RPBE//rev-vdW-DF2 run on reaction Ru(chd)(CO)3* → Ru(chd)(CO)2* + CO* on Ru(10-15) precovered with 5.9 CO per nm², 1.69 nm² cell, chd: 1,3-cyclohexadiene (remark: the clean surface was searched harder than the layer; it binds differently on the clean surface) finished: transition-state destabilization relative to the clean surface, both energies referenced to the gas (positive = less stable) = 0.95 eV
rev-vdW-DF2 run on CH3CH2I* dissociation into CH2CH2I* + H* on the Ir(111) surface at an acac coverage of 3.1 nm⁻², 1.61 nm² cell, acac: acetylacetonate (remark: this method missed its lab check on clean surfaces' barriers; the layer has a lower arrangement that the search missed; the barrier may be too high, as the path starts above the reactants' lowest state; the layer rearranges into a higher form than its reference, and a lower one may exist; the search may have missed a lower arrangement of the layer; it binds differently on the clean surface; the clean surface's cell may differ in width) finished: transition-state destabilization relative to the clean surface, both energies referenced to the gas (positive = less stable) = 1.93 eV
rev-vdW-DF2 run on CH3CH(CH3)OH* dissociation to CH3CH(CH3)O* + H* on Br/Mo(110) with 5.3 Br atoms/nm², 1.12 nm² cell (remark: this method missed its lab check on clean surfaces' barriers) finished: transition-state destabilization relative to the clean surface, both energies referenced to the gas (positive = less stable) = 0.43 eV
RPBE//rev-vdW-DF2 run on splitting of surface-bound HCOOH into surface-bound HCOO and one hydrogen adatom on rhodium (211) precovered with methylcyclopentadienyl at an areal density of 1.7 nm⁻², 1.78 nm² cell (remark: the layer has a lower arrangement that the search missed; the clean surface's cell may differ in width) finished: transition-state destabilization relative to the clean surface, both energies referenced to the gas (positive = less stable) = -0.22 eV
r2SCAN+rVV10//rev-vdW-DF2 run on the reaction Ni(CO)4* → Ni(CO)3* + CO* on Si-terminated NiSi2(111) precovered with 15.6 Ni per nm², 1.15 nm² cell (remark: the same calculation in rev-vdW-DF2 missed its lab check on clean surfaces' barriers; the saddle is mainly another motion than the bond's breaking; it binds differently on the clean surface) finished: transition-state destabilization relative to the clean surface, both energies referenced to the gas (positive = less stable) = -1.41 eV
RPBE//rev-vdW-DF2 run on the reaction AlI3* → AlI2* + I* on Al-terminated θ-CuAl2(001) precovered with 2.2 acac per nm², 1.83 nm² cell, acac: acetylacetonate (remark: the layer has a lower arrangement that the search missed; the surface itself rearranges; the layer rearranges into a higher form than its reference, and a lower one may exist; the clean surface's cell may differ in width; the clean surface's value is doubtful; the top lies below the separated reactants or products) finished: transition-state destabilization relative to the clean surface, both energies referenced to the gas (positive = less stable) = 1.60 eV
rev-vdW-DF2 run on reaction SiH3N(CH3)2* → SiH2N(CH3)2* + H* on Si-terminated IrSi(011) (axes b < a < c) precovered with 7.6 Cl per nm², 1.57 nm² cell (remark: this method missed its lab check on clean surfaces' barriers; the layer rearranges into a higher form than its reference, and a lower one may exist; it binds differently on the clean surface; the clean surface's value is doubtful) finished: transition-state destabilization relative to the clean surface, both energies referenced to the gas (positive = less stable) = 1.41 eV
optB88-vdW//rev-vdW-DF2 run on the reaction Nb(CH3)3Cl2* + Si* → Nb(CH3)3Cl* + SiCl* on Si-terminated NbSi2(10-12) precovered with 13.7 Si per nm², 1.53 nm² cell (remark: the same calculation in rev-vdW-DF2 missed its lab check on clean surfaces' barriers; the layer has a lower arrangement that the search missed; the surface itself rearranges) finished: transition-state destabilization relative to the clean surface, both energies referenced to the gas (positive = less stable) = 1.07 eV
RPBE//rev-vdW-DF2 run on the reaction Al(C2H5)3* → Al(C2H5)2* + C2H5* on Al-terminated Al3Ta(110) precovered with 5.0 I per nm², 1.4 nm² cell (remark: the saddle has no imaginary mode on a rigid slab; it binds differently on the clean surface; the clean surface's value is doubtful) finished: transition-state destabilization relative to the clean surface, both energies referenced to the gas (positive = less stable) = 1.12 eV
optB88-vdW//rev-vdW-DF2 run on the reaction AlCl3* → AlCl2* + Cl* on Al-terminated RuAl(100) precovered with 1.9 PF3 per nm², 1.07 nm² cell (remark: the same calculation in rev-vdW-DF2 missed its lab check on clean surfaces' barriers; the clean surface's value is doubtful) finished: transition-state destabilization relative to the clean surface, both energies referenced to the gas (positive = less stable) = -0.04 eV
optB88-vdW//rev-vdW-DF2 run on reaction Ni(iPr-dad)2* → Ni(iPr-dad)* + iPr-dad* on Al/Ni-terminated NiAl(110) precovered with 21.9 Ni per nm², 1.64 nm² cell, iPr-dad: 1,4-diisopropyl-1,4-diazabutadiene (remark: the same calculation in rev-vdW-DF2 missed its lab check on clean surfaces' barriers; the barrier may be far too high, as the path may not begin at the reactant's lowest pose; the program warned about an electronic state; DFT didn't follow the whole path; it binds differently on the clean surface; the clean surface's value is doubtful) finished: transition-state destabilization relative to the clean surface, both energies referenced to the gas (positive = less stable) = -1.43 eV
r2SCAN+rVV10//rev-vdW-DF2 run on the reaction MoF6* → MoF5* + F* on Si-terminated tetragonal MoSi2(112) precovered with 19.4 Mo per nm², 1.24 nm² cell (remark: the same calculation in rev-vdW-DF2 missed its lab check on clean surfaces' barriers; it binds differently on the clean surface; the clean surface's value is doubtful; further bonds break past the saddle) finished: transition-state destabilization relative to the clean surface, both energies referenced to the gas (positive = less stable) = -3.57 eV
RPBE//rev-vdW-DF2 run on reaction SiH3N(CH3)2* → N(CH3)2* + SiH3* on Si-terminated PtSi(011) (axes b < a < c) precovered with 3.8 PF3 per nm², 1.58 nm² cell (remark: the barrier may be far too high, as the path may not begin at the reactant's lowest pose; counts from the reactant's rearranged layer; the top may be too high, as its layer is in a higher form than the reactant's) finished: transition-state destabilization relative to the clean surface, both energies referenced to the gas (positive = less stable) = 1.03 eV
rev-vdW-DF2 run on dissociation of one CH3CH(CH2)CH3 ligand from adsorbed Al(CH3CH(CH2)CH3)3, giving Al(CH3CH(CH2)CH3)2* and CH3CH(CH2)CH3*, on Al/Sc-terminated Al3Sc(111) at a Br precoverage of 6.9 nm⁻², 2.03 nm² cell (remark: this method missed its lab check on clean surfaces' barriers; it binds differently on the clean surface) finished: transition-state destabilization relative to the clean surface, both energies referenced to the gas (positive = less stable) = 1.63 eV
RPBE//rev-vdW-DF2 run on the reaction TaI* → Ta* + I* on Si-terminated TaSi2(10-12) precovered with 15.7 Si per nm², 1.53 nm² cell (remark: the surface itself rearranges; counts from the reactant's rearranged layer; the top may be too high, as its layer is in a higher form than the reactant's; the layer is metastable) finished: transition-state destabilization relative to the clean surface, both energies referenced to the gas (positive = less stable) = -1.16 eV
RPBE//rev-vdW-DF2 run on reaction Ti(C6H6)2* → Ti(cyclo[CCHCHCHCHCH])(C6H6)* + H* on Si-terminated C54-TiSi2(111) precovered with 8.8 Cl per nm², 1.82 nm² cell (remark: the layer has a lower arrangement that the search missed; the barrier may be far too high, as the path may not begin at the reactant's lowest pose; the surface itself rearranges; the layer rearranges into a higher form than its reference, and a lower one may exist; may include a further rebuilding of the surface; only an estimate, as no saddle converged; it binds differently on the clean surface) finished: transition-state destabilization relative to the clean surface, both energies referenced to the gas (positive = less stable) = 0.72 eV